[PBEsol] InPd2Hf2 (P4/mbm) (remark: not checked against measurements; the lattice has imaginary phonons at 295 K in one or more functionals): ρ₀λ product along a (constant mean free path approximation) = 31.8 ×10⁻¹⁶ Ω m², ρλ along the c axis at constant λ = 8.10 ×10⁻¹⁶ Ω m², directionally averaged resistivity–mean free path product, constant-λ approximation = 16.1 ×10⁻¹⁶ Ω m²
[r²SCAN] La2H5 (I41/amd), r2SCAN structure: ρ₀λ product along a (constant mean free path approximation) = 50.9 ×10⁻¹⁶ Ω m², ρλ along the c axis at constant λ = 27.5 ×10⁻¹⁶ Ω m², ρλ (constant λ, from direction-averaged σ) = 39.7 ×10⁻¹⁶ Ω m²
[r²SCAN with spin–orbit coupling] Zr3O (R32), r2SCAN structure: ρ₀λ product along a (constant mean free path approximation) = 59.0 ×10⁻¹⁶ Ω m², ρλ along the c axis at constant λ = 27.0 ×10⁻¹⁶ Ω m², ρλ (constant λ, from direction-averaged σ) = 42.3 ×10⁻¹⁶ Ω m²
[r²SCAN with spin–orbit coupling] Ir3Sn7 (Im-3m), r2SCAN structure: ρ₀λ figure of merit in the constant-mean-free-path approximation = 95.4 ×10⁻¹⁶ Ω m²
[LAK] Pt2ScSi (Cmcm), r2SCAN structure, axes a < c < b: ρ₀λ product along a (constant mean free path approximation) = 13.1 ×10⁻¹⁶ Ω m², product of bulk resistivity and electron mean free path for current along b, with constant mean free path = 34.2 ×10⁻¹⁶ Ω m², ρλ along the c axis at constant λ = 34.3 ×10⁻¹⁶ Ω m², ρλ (constant λ, from direction-averaged σ) = 22.3 ×10⁻¹⁶ Ω m²
[LAK] Cu4Hf3Si4 (Immm), r2SCAN structure, axes a < b < c: ρ₀λ product along a (constant mean free path approximation) = 22.3 ×10⁻¹⁶ Ω m², product of bulk resistivity and electron mean free path for current along b, with constant mean free path = 13.3 ×10⁻¹⁶ Ω m², ρλ along the c axis at constant λ = 19.8 ×10⁻¹⁶ Ω m², ρλ (constant λ, from direction-averaged σ) = 17.6 ×10⁻¹⁶ Ω m²
[r²SCAN] RuSc3C4 (C2/m), r2SCAN structure, axes b < c < a: ρλ (constant λ, from direction-averaged σ) = 27.1 ×10⁻¹⁶ Ω m²
[r²SCAN with spin–orbit coupling] AgCsCl3 (I4/mmm), r2SCAN structure (remark: without dispersion, so weakly bound layers or chains may lie too far apart): ρ₀λ product along a (constant mean free path approximation) = 53.4 ×10⁻¹⁶ Ω m², ρλ along the c axis at constant λ = 136 ×10⁻¹⁶ Ω m², ρλ (constant λ, from direction-averaged σ) = 67.0 ×10⁻¹⁶ Ω m²
[HSE06] Ru3ScC (Pm-3m) (remark: not checked against measurements): ρ₀λ figure of merit in the constant-mean-free-path approximation = 15.3 ×10⁻¹⁶ Ω m²
[r²SCAN] Os2Hf Laves phase, r2SCAN structure: ρ₀λ product along a (constant mean free path approximation) = 20.5 ×10⁻¹⁶ Ω m², ρλ along the c axis at constant λ = 11.1 ×10⁻¹⁶ Ω m², ρλ (constant λ, from direction-averaged σ) = 16.0 ×10⁻¹⁶ Ω m²
[r²SCAN] Co2Si-type SnPd2, r2SCAN structure, axes b < a < c: ρ₀λ product along a (constant mean free path approximation) = 13.8 ×10⁻¹⁶ Ω m², product of bulk resistivity and electron mean free path for current along b, with constant mean free path = 12.0 ×10⁻¹⁶ Ω m², ρλ along the c axis at constant λ = 17.8 ×10⁻¹⁶ Ω m², ρλ (constant λ, from direction-averaged σ) = 14.1 ×10⁻¹⁶ Ω m²
[r²SCAN with spin–orbit coupling] InTi2C MAX phase (remark: not checked against measurements): ρ₀λ product along a (constant mean free path approximation) = 14.5 ×10⁻¹⁶ Ω m², ρλ along the c axis at constant λ = 78.5 ×10⁻¹⁶ Ω m², directionally averaged resistivity–mean free path product, constant-λ approximation = 19.9 ×10⁻¹⁶ Ω m²